DFT results

crystal	symmetry	case	method	remark	specific surface energy [J/m²]	experiment
(0001)-oriented ReFe₃ surface	P6₃/mmc	t_film = 6.1 Å	DFT (PBEsol)	doubtful: it includes the strain energy of another functional's geometry	3.59	-
(112̄0)-oriented La₂Au₂SnAs surface	P6̄m2	t_film = 4.7 Å	PET-MAD-S 1.6 (machine-learned potential)	-	0.94	-
low cristobalite (SiO₂)	-	(001) facet, t_film = 10.6 Å	DFT (r2SCAN)	-	2.21	SiO2 (phase not stated): mean surface energy 0.287 J/m²
(112̄0)-oriented TiTaC₂ surface	R3̄m	t_film = 9.3 Å	PET-OMat-S (machine-learned potential)	-	3.30	-
cattierite (CoS₂)	-	(001) facet, t_film = 5.4 Å	MACE-MPA-0 (machine-learned potential)	-	0.48	-
(110)-oriented CsKSnCl₆ surface	F4̄3m	t_film = 11.2 Å	PET-OMAD-S (machine-learned potential)	-	0.06	-
(110)-oriented half-Heusler ZrNiSn surface	-	t_film = 8.6 Å	DFT (PBEsol)	-	2.08	-
(112̄0)-oriented wurtzite AlP surface	-	t_film = 11.7 Å	DFT (PBE)	-	0.81	-
(100)-oriented C54 TiGe₂ surface	Fddd	t_film = 6.2 Å	DFT (PBE)	doubtful: it includes the strain energy of another functional's geometry	1.54	-
(110)-oriented Ti₂CrN₃ surface	I4/mmm	t_film = 8.4 Å	PET-OMat-S (machine-learned potential)	-	0.94	-
SrB6	Pm-3m	(110) surface, 14.7 Å film	PET-OMat-S (machine-learned potential)	-	2.65	-
TaNbP2	Imm2	(010) surface, 10.0 Å film	r2SCAN+SOC	doubtful: it includes the strain energy of another functional's geometry	2.84	-
(100)-oriented VS surface	Pnma	t_film = 11.7 Å	DFT (PBE)	-	1.00	-
(010)-oriented Ta₂NbC₃ surface	Immm	t_film = 4.4 Å	DFT (PBE)	doubtful: it includes the strain energy of another functional's geometry	1.69	-
(100)-oriented epsilon-Ag₃Sn surface	Pmmn	t_film = 9.5 Å	AM05	doubtful: it includes the strain energy of another functional's geometry	0.80	-
(100)-oriented Os₄Cd₃Si₃ surface	C2/m	t_film = 14.0 Å	DFT (r2SCAN)	-	1.27	-
GaPN2O	Cm	(010) surface, 17.6 Å film	MACE-MPA-0 (machine-learned potential)	-	1.61	-
Ag2AlGaAs2I2	C2	(100) surface, 9.2 Å film	DFT (r2SCAN)	doubtful: it includes the strain energy of another functional's geometry	0.51	-
(100)-oriented ZrTiO₄ surface	C2/m	t_film = 18.2 Å	SevenNet-l3i5 (machine-learned potential)	-	0.81	-
(001)-oriented In surface	I4/mmm	t_film = 9.1 Å	PW91	doubtful: it includes the strain energy of another functional's geometry	0.40	In (I4/mmm): mean surface energy 0.674 J/m² (high temperature, near melting point)
(010)-oriented PtNiSi₂ surface	Pmc2₁	t_film = 17.6 Å	DFT (PBEsol)	doubtful: it includes the strain energy of another functional's geometry	2.45	-
Ba2Si	Fm-3m	(111) surface, 18.5 Å film	PET-OMat-S (machine-learned potential)	-	0.27	-
(110)-oriented L10 PdAu surface	P4/mmm	t_film = 8.0 Å	PET-MAD-S 1.6 (machine-learned potential)	-	1.36	-
(112̄0)-oriented CoRu surface	R3̄m	t_film = 9.0 Å	DFT (LDA)	doubtful: it includes the strain energy of another functional's geometry	3.46	-